First-principles data

Calculations on tetradymite-type Bi2Te2Se in R-3m (+3.6% shear deformation between [11-20] and [1-100]) with PET-MAD-S 1.6+D3(BJ) (machine-learned potential) yield a frequency of the lowest Γ-point optical mode (negative values denote imaginary frequencies) of 36.00 1/cm. Calculations on Cd2Hg2ZnSe5 in R3m with PET-OMat-S (machine-learned potential) yield a frequency of the lowest Γ-point optical mode (negative values denote imaginary frequencies) of 20.07 1/cm, an orientation-averaged phonon thermal conductivity at 300 K of 1.170 W/m·K, a κL perpendicular to c at 300 K of 1.340 W/m·K, a c-axis κ_lat at 300 K of 0.828 W/m·K and a directionally averaged lattice thermal conductivity at 300 K without isotope scattering of 1.177 W/m·K. With PET-MAD-S 1.6 (machine-learned potential), we obtain for PbZn4Te2Se3 in Cm a frequency of the lowest Γ-point optical mode (negative values denote imaginary frequencies) of 34.96 1/cm. With PET-OMAD-S (machine-learned potential), we obtain for Hf2GaSi3 in R-3m a frequency of the lowest Γ-point optical mode (negative values denote imaginary frequencies) of -35.69 1/cm.